Calculated properties

[Zn(C2H7NO)(H2O)4]²⁺ in aqueous solution, octahedral, singlet, ligand bound by 1 alcohol OH and 1 amine N, protonated at coordinated alcohol O; ligand, in any protonation state: ethanolamine / B3LYP-D4/C-PCM with no outer waters / distance from the Zn center to the coordinated amine nitrogen 2.093 angstrom / bond length from Zn to the ligand's alcohol OH 2.189 Å / shortest Zn–OH2 bond length 2.125 angstrom / longest Zn–water bond distance 2.167 angstrom
aqueous [Zn(C2H8N2)(H2O)4]²⁺, octahedral, singlet, ligand bound by 2 amine N; ligand, in any protonation state: ethylenediamine / B3LYP-D4/C-PCM with no outer waters / distance from the Zn center to the coordinated amine nitrogen 2.126 angstrom / shortest Zn–OH2 bond length 2.161 angstrom / longest Zn–water bond distance 2.194 angstrom